DFT results

* V_N–H pair near the Si3N4/GaN heterointerface on the polar faces, 1.4 Å deep in GaN, interface 1, Ga-face (0001) GaN/Si3N4: HSE (remark: one site in one model; one charge is only metastable; the passivant doesn't stay bonded at the defect; the defect moves or rebonds away from this site; its depth differs with its charge; this method missed its lab check) 0/-1 CTL relative to the GaN VBM 3.34 eV, -1/-2 CTL relative to the GaN VBM 3.50 eV
* the reaction Al(CH3)2Cl* → Al(CH3)2* + Cl* on Al/Co-terminated CoAl(110) precovered with 6.6 CO per nm², 0.91 nm² cell: optB88-vdW//rev-vdW-DF2 (remark: the same calculation in rev-vdW-DF2 missed its lab check on clean surfaces' barriers) forward barrier Ea,fwd, referenced to the adsorbed reactant 0.67 eV
* (001)-oriented monoclinic HfO2 on amorphous SiO2, Si atom (bonded to 4 O at 1.62 to 1.66 Å; 2.7 Å from the defect's centre; 4.4 Å into the amorphous SiO2 from the interface) at an O vacancy (charge +2; 6.2 Å into the amorphous SiO2 from the interface) in a stack: PBEsol ΔSCF on HSE06 geometries (remark: atoms' shifts narrowly missed their lab check; one small model of the interface; includes a wider rearrangement of the stack; atoms move off their sites; the frozen core made Si's shifts 12% too large in test molecules; not converged with the cell's size) Si 2p BE shift (reference: mean peak position inside the amorphous SiO2, defect absent) 0.90 eV, Si 2p ΔBE (initial-state part, ref. mean BE inside a-SiO2 without the defect) 1.06 eV
* interstitial La in amorphous Ru50Ti50, seeded in the largest open-volume sites and relaxed, site-averaged: r²SCAN (remark: not checked against measurements; a learned potential made the glass) dissolution energy relative to bulk La 1.61 eV, E_sol at the TS of the minimum-barrier hop (vs. bulk La) 2.83 eV
* reaction H2O2* → 2 OH* on Rh(111) precovered with 2.5 Me-amd per nm², 1.57 nm² cell, Me-amd: N,N'-dimethylacetamidinate: r2SCAN+rVV10//rev-vdW-DF2 (remark: the same calculation in rev-vdW-DF2 missed its lab check on clean surfaces' barriers; the slab's lower magnetic state isn't used; the clean surface's value is doubtful; the clean surface's cell may differ in width) ΔΔE_TS (covered − clean, each vs. gas phase) -0.15 eV
* rhombohedral TiBaO3 (space group #160), substitutional potassium on the titanium site: HSE (remark: this charge state isn't settled) r_min(K–O), charge state q = +1 2.36 Å, distance of the K atom from the lattice site, charge +1 0.52 Å, r_min(K–O), charge state q = -1 2.36 Å, distance of the K atom from the lattice site, charge -1 0.44 Å, r_min(K–O), charge state q = -3 2.32 Å, distance of the K atom from the lattice site, charge -3 0.12 Å
* β-phase ZrF4(100), ligand transfer F* + GaCl3 → Cl* + GaFCl2, which hands Cl to a top Zr atom (originally bonded to 6 F), 1.54 nm^2 surface supercell: r2SCAN+rVV10 r(Cl-Zr) at the TS, bond formed 2.46 Å, r(Ga-F) at the TS, bond formed 1.89 Å, r(Ga-Cl) at the TS, bond broken 2.68 Å, r(F-Zr) at the TS, bond broken 2.15 Å, lower limit of the imaginary vibrational frequency at the transition state 67 cm^-1
* antimony incorporated at one Al lattice site 2.9 Å beneath the NiAl(100) surface (Al-terminated): r2SCAN+rVV10 on rescaled rev-vdW-DF2 geometries (remark: the same calculation in rev-vdW-DF2 missed its lab check on pure metals; the clean slab may be magnetic) E_subst for Sb replacing Al, with μ(Sb) = E(SbH3, gas) − (3/2)E(H2, gas) and μ(Al) = E(solid Al) per atom 0.91 eV
* amorphous In-Ga-Zn-O (In:Ga:Zn = 3:1:1), O atom (neighbours Ga at 1.87 Å (which has 4 O), In at 2.18 Å (5 O), In at 2.26 Å (3 O), In at 2.34 Å (6 O); 2.45 Å from the defect) at an O vacancy (charge 0; the missing O was bonded to 2 In and 1 Ga; nearest metals In at 1.4 Å, Ga at 1.8 Å, In at 2.9 Å, In at 3.3 Å and Zn at 3.5 Å): r2SCAN ΔSCF (remark: not checked against measurements; a learned potential made the glass; includes a lasting rearrangement of the glass) ΔEB(O 1s) with respect to the pristine-film O average 0.61 eV
* CH3N(CH3)CHC(CH2)O adsorbed on Ni/Si-terminated NiSi(010) (axes b < a < c): r2SCAN+rVV10//rev-vdW-DF2 (remark: the same calculation in rev-vdW-DF2 missed its lab check) E_f (vs. CH4(g), H2O(g), NH3(g), H2(g)) 3.62 eV
* Si_Ga substitutional defect near the Si3N4/Al0.25Ga0.75N interface, polar-face model, 3.9 Å into the Al0.25Ga0.75N from interface 2, the N face, (000-1), of Al0.25Ga0.75N against Si3N4, at a site bonded to 4 N, Fermi level at the VBM of Al0.25Ga0.75N, against Si and α-Ga: r²SCAN (remark: one site in one model; not checked against measurements) formation energy (q = +1) -2.80 eV
* O vacancy near the nitrided SiO2/Si(001) interface, depth 0.9 Å in Si (interface 1), site coordinated by 2 Si: HSE (remark: one site in one model; shallow levels aren't counted) equilibrium charge state for any Fermi level position in the Si gap 0.00 e